Computed values

When H diffusion along the coincidence interface of Ru(0001) with TiN(001) (matched at 16:11 surface cells, rotated by 4.3°, TiN strained by 3.1% and -0.2%) is calculated with PBEsol (remark: the same calculation in r2SCAN missed its lab check; an idealized interface), the substitutional hydrogen energy relative to the most stable hydrogen state there is 0.18 eV and the energy difference between interstitial H and the most stable state of H there is 0.00 eV.